Calculations on the (100) surface plane of tetragonal ordered Mg₀.₅Hg₀.₂₅Zn₀.₂₅S [I4̄2m] (t_film = 11.3 Å) with r2SCAN+D3(BJ)-ATM+SOC (remark: doubtful: it includes the strain energy of another functional's geometry) yield a surface energy of 1.2 J/m². With WC, we obtain for the (112̄0) surface plane of hexagonal LiBa₂CuP₂ [P6̄m2] (t_film = 4.3 Å) (remark: doubtful: it includes the strain energy of another functional's geometry) a surface energy of 0.7 J/m². With MACE-MPA-0 (machine-learned potential), we obtain for the (101) surface of Y5Ru4Ni [P4/mmm] (13.2 Å film) a surface energy of 1.6 J/m². With r2SCAN meta-GGA, we obtain for the (100) surface plane of tetragonal UOSe (uranium oxyselenide) [P4/nmm] (t_film = 3.8 Å) (remark: doubtful: it includes the strain energy of another functional's geometry) a surface energy of 0.4 J/m². Calculations on the (101̄0) surface plane of rhombohedral KBiTe₂ [R3̄m] (t_film = 5.2 Å) with r2SCAN meta-GGA yield a surface energy of 0.5 J/m². With PET-OMat-S+D3(BJ) (machine-learned potential), we obtain for the (100) surface plane of tetragonal ZnSe (zinc(II) selenide) [P4₂/mnm] (t_film = 10.3 Å) a surface energy of 0.4 J/m². Experimentally, ZnSe (F-43m) has a surface energy of 0.6 J/m² ((110) face, fracture energy, fracture experiments). Calculations on the (100) surface plane of tetragonal LaPd₂GaGe [P4/nmm] (t_film = 8.6 Å) with DFT (PBEsol) yield a surface energy of 1.3 J/m². With HSE12s, we obtain for the (010) surface plane of monoclinic Nb₅V [C2/m] (t_film = 6.8 Å) (remark: doubtful: it includes the strain energy of another functional's geometry) a surface energy of 2.2 J/m². Calculations on the (100) surface plane of orthorhombic ordered Hf₀.₂₅Zr₀.₅Ti₀.₂₅O₂ [Imm2] (t_film = 10.1 Å) with r2SCAN meta-GGA (remark: doubtful: a label or description may not fit the structure that was computed) yield a surface energy of 1.1 J/m². Calculations on the (100) surface plane of monoclinic PtCu₃Zn [C2/m] (t_film = 8.2 Å) with HSE06 hybrid DFT (remark: doubtful: it includes the strain energy of another functional's geometry) yield a surface energy of 1.3 J/m². Calculations on the (010) surface plane of monoclinic AgBi₂S₃F [P2₁/m] (t_film = 7.9 Å) with DFT (PBEsol) yield a surface energy of 0.4 J/m². Calculations on the (100) surface plane of orthorhombic V₄Pd [Fmmm] (t_film = 6.1 Å) with r2SCAN meta-GGA (remark: doubtful) yield a surface energy of 2.2 J/m².